Formula; System; Theory; Remark; Optical dielectric constant normal to the c-axis; ion-clamped dielectric constant parallel to c
w-GaN:Y with Y at 8.33% of cation sites; stress-free, one quasi-random Ga44Y4N48 cell; r2SCAN+rVV10; this method missed its lab check; 5.59; 5.73
w-AlN:Y with Y at 16.7% of cation sites; (0001) film at +1% biaxial strain, one quasi-random Al40Y8N48 cell; DFT-LDA; the same calculation in r2SCAN+rVV10 missed its lab check; 5.08; 5.23
w-Al0.75Sc0.25N:Y with Y at 8.33% of cation sites; (0001) film at -2% biaxial strain, one quasi-random Al32Sc12Y4N48 cell; r2SCAN+rVV10; this method missed its lab check; 5.03; 5.19
wurtzite AlN with Gd on 16.7% of the cation sites; (0001) film at +2% biaxial strain, one quasi-random Al40Gd8N48 cell; r2SCAN+rVV10; this method missed its lab check; 4.88; 4.98
wurtzite GaN with Ca on 25% of the cation sites and Si on 25% of the cation sites; stress-free, one quasi-random Ga24Ca12Si12N48 cell; r2SCAN+rVV10; this method missed its lab check; 5.25; 5.28
wurtzite GaN alloyed with Mg and Hf at 8.33% and 8.33% of the cation sites, respectively; (0001) film at -2% biaxial strain, one quasi-random Ga40Mg4Hf4N48 cell; r²SCAN; the same calculation in r2SCAN+rVV10 missed its lab check; 5.38; 5.68
wurtzite GaN alloyed with Zn and Si at 16.7% and 16.7% of the cation sites, respectively; (0001) film at +2% biaxial strain, one quasi-random Ga32Zn8Si8N48 cell; GGA-PBEsol; the same calculation in r2SCAN+rVV10 missed its lab check; 5.96; 6.04
wurtzite Al0.67Sc0.33N with 2.08% Mg on the cation sublattice and 2.08% O on the anion sublattice; stress-free, one quasi-random Al31Sc16MgN47O cell; r2SCAN+rVV10; this method missed its lab check; 4.94; 5.18
wurtzite Ga0.75Sc0.25N doped with O (12.5% of anion sites), charge-compensated by cation vacancies (4.17% of cation sites); stress-free, one quasi-random Ga34Sc12N42O6 cell; r2SCAN+rVV10; this method missed its lab check; 5.36; 5.39
wurtzite AlN doped with O (6.25% of anion sites), charge-compensated by cation vacancies (2.08% of cation sites); (0001) film at +1% biaxial strain, Al47N45O3 cell; DFT-LDA; the same calculation in r2SCAN+rVV10 missed its lab check; 4.37; 4.55
wurtzite ZnO with Li on 25% of the cation sites and Ga on 25% of the cation sites; stress-free, one quasi-random Zn24Li12Ga12O48 cell; GGA-PBEsol; the same calculation in r2SCAN+rVV10 missed its lab check; 4.35; 4.46
wurtzite Al0.75Sc0.25N alloyed with Mg and Hf at 8.33% and 8.33% of the cation sites, respectively; stress-free, one quasi-random Al28Sc12Hf4Mg4N48 cell; GGA-PBEsol; the same calculation in r2SCAN+rVV10 missed its lab check; 5.49; 5.87
wurtzite GaN alloyed with Mg and Ge at 16.7% and 16.7% of the cation sites, respectively; stress-free, one quasi-random Ga32Mg8Ge8N48 cell; r²SCAN; the same calculation in r2SCAN+rVV10 missed its lab check; 5.29; 5.46
w-GaN:Y with Y at 4.17% of cation sites; stress-free, one quasi-random Ga46Y2N48 cell; GGA-PBEsol; the same calculation in r2SCAN+rVV10 missed its lab check; 5.97; 6.14
w-GaN:La with La at 8.33% of cation sites; (0001) film at +3% biaxial strain, one quasi-random Ga44La4N48 cell; GGA-PBEsol; the same calculation in r2SCAN+rVV10 missed its lab check; 6.67; 6.62
wurtzite AlN with Sr on 4.17% of the cation sites and Si on 4.17% of the cation sites; stress-free, one quasi-random Al44Sr2Si2N48 cell; HSE; the same calculation in r2SCAN+rVV10 missed its lab check; 4.24; 4.39
wurtzite Al0.67Sc0.33N with Ca on 8.33% of the cation sites and Si on 8.33% of the cation sites; stress-free, one quasi-random Al24Sc16Si4Ca4N48 cell; HSE; the same calculation in r2SCAN+rVV10 missed its lab check; 4.82; 5.00
w-GaN:Gd with Gd at 4.17% of cation sites; stress-free, one quasi-random Ga46Gd2N48 cell; HSE; the same calculation in r2SCAN+rVV10 missed its lab check; 5.20; 5.33
wurtzite ZnO with La on 8.33% of the cation sites and compensating vacancies on 4.17% of the cation sites; stress-free, one quasi-random Zn42La4O48 cell; r²SCAN; the same calculation in r2SCAN+rVV10 missed its lab check; 4.21; 4.32
w-GaN:Sc with Sc at 58.3% of cation sites; stress-free, one quasi-random Sc28Ga20N48 cell; GGA-PBEsol; the same calculation in r2SCAN+rVV10 missed its lab check; 6.64; 7.10
wurtzite Al0.67Sc0.33N with 6.25% Zn on the cation sublattice compensated by V_N on 2.08% of N sites; stress-free, one quasi-random Al29Sc16Zn3N47 cell; GGA-PBEsol; the same calculation in r2SCAN+rVV10 missed its lab check; 5.61; 5.97
wurtzite AlN alloyed with Mg and Si at 8.33% and 8.33% of the cation sites, respectively; (0001) film at -1% biaxial strain, one quasi-random Al40Mg4Si4N48 cell; GGA-PBEsol; the same calculation in r2SCAN+rVV10 missed its lab check; 4.55; 4.81
w-Al0.75Sc0.25N:B with B at 4.17% of cation sites; stress-free, one quasi-random Al34Sc12B2N48 cell; r²SCAN; the same calculation in r2SCAN+rVV10 missed its lab check; 4.84; 5.07
wurtzite GaN doped with O (6.25% of anion sites), charge-compensated by cation vacancies (2.08% of cation sites); stress-free, Ga47N45O3 cell; r²SCAN; the same calculation in r2SCAN+rVV10 missed its lab check; 5.24; 5.38
w-Al0.75Sc0.25N:La with La at 16.7% of cation sites; (0001) film at -2% biaxial strain, one quasi-random Al28Sc12La8N48 cell; r2SCAN+rVV10; this method missed its lab check; 5.71; 5.83
w-AlN:Sc with Sc at 16.7% of cation sites; (0001) film at +3% biaxial strain, one quasi-random Al40Sc8N48 cell; r²SCAN; the same calculation in r2SCAN+rVV10 missed its lab check; 4.65; 4.87
w-Ga0.75Sc0.25N:Gd with Gd at 12.5% of cation sites; stress-free, one quasi-random Ga30Sc12Gd6N48 cell; r2SCAN+rVV10; this method missed its lab check; 5.98; 6.15
wurtzite AlN with Yb on 4.17% of the cation sites; stress-free, one quasi-random Al46Yb2N48 cell; r²SCAN; the same calculation in r2SCAN+rVV10 missed its lab check; 4.29; 4.47
w-AlN:Dy with Dy at 16.7% of cation sites; stress-free, one quasi-random Al40Dy8N48 cell; DFT-LDA; the same calculation in r2SCAN+rVV10 missed its lab check; 5.12; 5.27
wurtzite GaN with 8.33% Mg on the cation sublattice and 8.33% O on the anion sublattice; stress-free, one quasi-random Ga44Mg4N44O4 cell; r²SCAN; the same calculation in r2SCAN+rVV10 missed its lab check; 5.18; 5.32
w-Al0.67Sc0.33N:Ga with Ga at 16.7% of cation sites; (0001) film at +2% biaxial strain, one quasi-random Al24Sc16Ga8N48 cell; DFT-LDA; the same calculation in r2SCAN+rVV10 missed its lab check; 5.62; 5.96
w-AlN:Y with Y at 33.3% of cation sites; (0001) film at +1% biaxial strain, one quasi-random Al32Y16N48 cell; r2SCAN+rVV10; this method missed its lab check; 5.19; 5.26